Computed values

r2SCAN gives the H interstitial in InP (net charge +1 e) a nearest-neighbor H–P distance of 1.42 Å, a nearest-neighbor H–In distance of 2.16 Å and a H–In distance (2nd to 4th nearest In atoms) of 3.22 Å.

PBEsol predicts that the H interstitial in GaP (net charge -1 e) has a hydrogen–phosphorus separation for the 4th to 6th closest neighbouring phosphorus atoms of 2.81 Å and a k_stretch(H–P) for the 4th–6th nearest P of 0.7 eV/Å².